First-principles data

V3RhPt4 [Amm2], at 16 GPa
functional: r²SCAN
longest distance from Pt to its first shell of neighbours: 2.749 Å
change in volume: -5.152 %

Zr₂Pt₂Te₃Se₅ [Pm], uniaxial strain ∥ [010]: +0.8%
functional: r2SCAN+rVV10
longest distance from Pt to its first shell of neighbours: 2.639 Å
mean transverse strain: -0.257 %

Co₄PtNi₃ [C2/m], -0.75% isotropic strain within the (100) plane
functional: PBEsol
longest distance from Pt to its first shell of neighbours: 2.568 Å
strain normal to the (100) plane: 0.465 %

Co₃PtCu₄ [P2/m], +0.8% isotropic strain within the (001) plane
functional: r²SCAN
longest distance from Pt to its first shell of neighbours: 2.663 Å
strain normal to the (001) plane: -1.286 %

Zr₄NiPt₃Ge₄ [Pm], uniaxial strain ∥ [010]: -1.5%
functional: r²SCAN
longest distance from Pt to its first shell of neighbours: 3.212 Å
mean transverse strain: 0.485 %

TiPtTe₄ [P2/m], under 0.5 GPa pressure
functional: r2SCAN+D3(BJ)
longest distance from Pt to its first shell of neighbours: 2.742 Å
change in volume: -1.428 %

CePt [Cmcm], uniaxial strain ∥ [100]: +1.2%
functional: PBEsol
longest distance from Pt to its first shell of neighbours: 3.166 Å
mean transverse strain: -0.442 %

V2Pt3 [Immm], at 3 GPa
functional: r²SCAN
longest distance from Pt to its first shell of neighbours: 2.786 Å
change in volume: -1.115 %

Mo₂W₂PdPt₇ [Pmm2]
functional: r²SCAN
longest distance from Pt to its first shell of neighbours: 2.824 Å

La₂Pt₂SiGe₃ [Amm2], uniaxial strain ∥ [001]: +1.5%
functional: r²SCAN
longest distance from Pt to its first shell of neighbours: 2.558 Å
mean transverse strain: -0.564 %

C10H14O4Pt [P-1]
functional: r2SCAN+rVV10
longest distance from Pt to its first shell of neighbours: 1.987 Å

Ti2W2Co2NiPt [Cmmm], -0.5% biaxial strain in the (001) plane
functional: r²SCAN
longest distance from Pt to its first shell of neighbours: 2.801 Å
strain normal to the (001) plane: 0.622 %

Nb2PtPd3 [Pmm2], +0.75% biaxial strain in the (100) plane
functional: r²SCAN
longest distance from Pt to its first shell of neighbours: 2.854 Å
strain normal to the (100) plane: -0.689 %

VPtGa [Cmcm]
functional: PBEsol
longest distance from Pt to its first shell of neighbours: 2.837 Å

Pt₃Ag₇ [C2/m], +0.75% isotropic strain within the (001) plane
functional: r²SCAN
longest distance from Pt to its first shell of neighbours: 2.909 Å
strain normal to the (001) plane: -0.841 %

Ir4Pt6Ni2CuAu3 [P1]
functional: r²SCAN
longest distance from Pt to its first shell of neighbours: 2.967 Å

Na2PtS2 [Immm], +1.6% uniaxial strain along [010]
functional: HSE06
longest distance from Pt to its first shell of neighbours: 2.349 Å
mean transverse strain: -0.239 %

NiPt [Pmma]
functional: r²SCAN
longest distance from Pt to its first shell of neighbours: 2.767 Å

Nb₄CoPt₃Al₄ [Pm], uniaxial strain ∥ [010]: -1.6%
functional: r²SCAN
longest distance from Pt to its first shell of neighbours: 2.544 Å
mean transverse strain: 0.705 %

PtS₂Cl₆ [P1̄], under 1 GPa pressure
functional: r2SCAN+D3(BJ)
longest distance from Pt to its first shell of neighbours: 2.307 Å
change in volume: -5.384 %

Mn₂FePtNi₈ [Cm], +1.6% isotropic strain within the (100) plane
functional: PBEsol
longest distance from Pt to its first shell of neighbours: 2.596 Å
strain normal to the (100) plane: -1.099 %

Ti2W2CoPt3Si8 [C2/m], at 8 GPa
functional: PBEsol
longest distance from Pt to its first shell of neighbours: 2.505 Å
change in volume: -4.072 %

PtNb2S6 [C2/m], at 4.5 GPa
functional: r2SCAN+D3(BJ)
longest distance from Pt to its first shell of neighbours: 2.322 Å
change in volume: -7.756 %

Pd₈Ni₃Pt [P1], uniaxial strain ∥ [100]: +0.8%
functional: PBEsol
longest distance from Pt to its first shell of neighbours: 2.939 Å
mean transverse strain: -0.310 %

PtS₂F₂ [C2/m], under 1.5 GPa pressure
functional: r2SCAN+rVV10
longest distance from Pt to its first shell of neighbours: 2.021 Å
change in volume: -5.308 %

SnPtS₂Te₂ [P2/m], +1.2% isotropic strain within the (001) plane
functional: rev-vdW-DF2
longest distance from Pt to its first shell of neighbours: 2.718 Å
strain normal to the (001) plane: -0.755 %

MnFe3PtNi [Pmm2]
functional: PBEsol
remark: doubtful
longest distance from Pt to its first shell of neighbours: 2.608 Å

Mo3Pt5 [Pmm2]
functional: r²SCAN
longest distance from Pt to its first shell of neighbours: 2.949 Å

CoPt₂Cu₂Al [Fmm2]
functional: PBEsol
longest distance from Pt to its first shell of neighbours: 2.920 Å

PtPdGeSi [Pm], uniaxial strain ∥ [001]: -2%
functional: r²SCAN
longest distance from Pt to its first shell of neighbours: 3.097 Å
mean transverse strain: 0.741 %

La₂Pd₄Pt₂Al [C2/m], uniaxial strain ∥ [001]: +3.6%
functional: r²SCAN
longest distance from Pt to its first shell of neighbours: 2.531 Å
mean transverse strain: -1.105 %

Fe₅Co₅PtNi [Imm2], -0.5% isotropic strain within the (001) plane
functional: PBEsol
longest distance from Pt to its first shell of neighbours: 3.042 Å
strain normal to the (001) plane: 0.824 %